r²SCAN+rVV10 predicts that ScCuBaTe3 (space group Cmcm, no. 63) has a bulk elastic modulus of 45 GPa.